Computed values

LAK on r²SCAN geometries gives an O atom (bonded to 2 Ga and 1 Zn at 1.85 to 1.88 Å) (the lower in coupling of 2 such) in Ga-Zn-O in the amorphous phase (Ga:Zn at. ratio 2:1) (undefected host, quenched structure no. 8) (remark: such values missed their lab check; a learned potential made the glass) a nuclear quadrupole coupling constant C_Q of ¹⁷O of 4.24 MHz.
r²SCAN gives an O atom (bonded to 4 In; 3.33 Å from the defect) at interstitial H (charge +1; as a hydroxyl; nearest metals Zn at 2.4 Å, In at 2.6 Å, In at 2.8 Å, In at 2.9 Å and In at 3.0 Å) in In-Zn-O in the amorphous phase (In:Zn at. ratio 2:1) (remark: such values missed their lab check; a learned potential made the glass; the structure isn't a minimum in HSE06) a nuclear quadrupole coupling constant C_Q of ¹⁷O of 2.82 MHz and an asymmetry η$_{Q}$ of the quadrupole coupling tensor of 0.50.
LAK on r²SCAN geometries predicts that an O atom (bonded to 3 In and 1 Zn; 3.95 Å from the defect) at interstitial H (charge -1; as H on metal; nearest metals Zn at 1.6 Å, In at 1.9 Å, Ga at 3.4 Å, Zn at 3.5 Å and Zn at 3.5 Å) in amorphous In-Ga-Zn oxide (In:Ga:Zn = 2:1:2) (remark: such values missed their lab check; a learned potential made the glass; usually not the lowest form at this charge) has a nuclear quadrupole coupling constant C_Q of ¹⁷O of -2.30 MHz.
LAK on r²SCAN geometries gives an O atom (bonded to 1 In, 1 Ga and 2 Zn; 3.84 Å from the defect) at interstitial H (charge +1; as a hydroxyl; nearest metals Ga at 2.5 Å, Ga at 2.5 Å, Zn at 2.9 Å, In at 3.0 Å and In at 3.9 Å) in a-In–Ga–Zn–O with cation ratio In:Ga:Zn = 1:2:1 (remark: such values missed their lab check; a learned potential made the glass; the sign means little, as η is near 1) a nuclear quadrupole coupling constant C_Q of ¹⁷O of -3.33 MHz.
LAK on r²SCAN geometries predicts that an O atom (bonded to 3 In; 3.14 Å from the defect) at an O vacancy with one H 3.7 Å away (charge -1; as H on metal; the missing O was bonded to 1 In, 1 Ga and 2 Zn; the metals nearest to the vacant site are Zn at 1.6 Å, In at 2.0 Å, In at 2.2 Å, Zn at 2.3 Å and Ga at 3.0 Å) in a-In–Ga–Zn–O with cation ratio In:Ga:Zn = 4:2:3 (remark: such values missed their lab check; a learned potential made the glass; it may ionize in a larger cell; metals trap two of the electrons, and in HSE06 such forms are almost never as stable as charge +1) has a nuclear quadrupole coupling constant C_Q of ¹⁷O of 5.30 MHz.
LAK on r²SCAN geometries predicts that an O atom (bonded to 2 Ga and 1 Zn at 1.81 to 1.94 Å) (the higher in coupling of 2 such) in Ga-Zn-O in the amorphous phase (Ga:Zn at. ratio 5:1) (undefected host, quenched structure no. 5) (remark: such values missed their lab check; a learned potential made the glass) has a nuclear quadrupole coupling constant C_Q of ¹⁷O of 5.25 MHz.
LAK on r²SCAN geometries gives an O atom (bonded to 3 Zn; 3.20 Å from the defect) at an O vacancy holding one H (charge +1; as H on metal; the missing O was bonded to 1 Ga and 2 Zn; nearest metals Ga at 1.7 Å, Zn at 2.0 Å, Zn at 2.2 Å, Zn at 2.9 Å and Zn at 3.8 Å) in Ga-Zn-O in the amorphous phase (Ga:Zn at. ratio 1:1) (remark: such values missed their lab check; a learned potential made the glass) a nuclear quadrupole coupling constant C_Q of ¹⁷O of 4.91 MHz.
LAK on r²SCAN geometries predicts that an O atom (bonded to 1 In and 2 Ga; 3.12 Å from the defect) at an O vacancy (charge 0; the missing O was bonded to 2 In and 2 Ga; nearest metals In at 2.0 Å, Ga at 2.0 Å, Ga at 2.4 Å, In at 2.9 Å and In at 3.4 Å) in In-Ga-O in the amorphous phase (In:Ga at. ratio 1:1) (remark: such values missed their lab check; a learned potential made the glass) has a nuclear quadrupole coupling constant C_Q of ¹⁷O of 5.54 MHz.
LAK on r²SCAN geometries predicts that an O atom (bonded to 1 In and 2 Ga; 3.43 Å from the defect) at an O vacancy holding one H (charge -1; as H on metal; the missing O was bonded to 2 Ga and 1 Zn; nearest metals Ga at 1.5 Å, Ga at 1.5 Å, Zn at 2.1 Å, Zn at 3.5 Å and Zn at 3.6 Å) in amorphous In-Ga-Zn oxide (In:Ga:Zn = 1:4:1) (remark: such values missed their lab check; a learned potential made the glass; metals trap two of the electrons, and in HSE06 such forms are almost never as stable as charge +1) has a nuclear quadrupole coupling constant C_Q of ¹⁷O of 4.39 MHz.
LAK on r²SCAN geometries predicts that an O atom (bonded to 2 In and 1 Ga at 1.81 to 2.20 Å) in In-Ga-O in the amorphous phase (In:Ga at. ratio 1:2) (undefected host, quenched structure no. 6) (remark: such values missed their lab check; a learned potential made the glass) has a nuclear quadrupole coupling constant C_Q of ¹⁷O of 5.16 MHz.
HSE06 on r²SCAN geometries gives an O atom (bonded to 2 In and 2 Zn; 2.99 Å from the defect) at interstitial H (charge -1; as H on metal; nearest metals In at 1.8 Å, Zn at 2.7 Å, In at 2.8 Å, Zn at 2.9 Å and Zn at 2.9 Å) in In-Zn-O in the amorphous phase (In:Zn at. ratio 1:5) (remark: such values missed their lab check; a learned potential made the glass; usually not the lowest form at this charge; includes a lasting rearrangement of the glass) a nuclear quadrupole coupling constant C_Q of ¹⁷O of 2.52 MHz.
LAK on r²SCAN geometries predicts that an O atom (bonded to 1 In, 2 Ga and 1 Zn; 3.10 Å from the defect) at interstitial H (charge -1; as a hydroxyl; nearest metals Ga at 2.6 Å, Ga at 2.6 Å, Ga at 2.8 Å, Ga at 3.4 Å and Zn at 3.4 Å) in a-In–Ga–Zn–O with cation ratio In:Ga:Zn = 2:3:1 (remark: such values missed their lab check; a learned potential made the glass; it may ionize in a larger cell; metals trap two of the electrons, and in HSE06 such forms are almost never as stable as charge +1) has a nuclear quadrupole coupling constant C_Q of ¹⁷O of -2.30 MHz.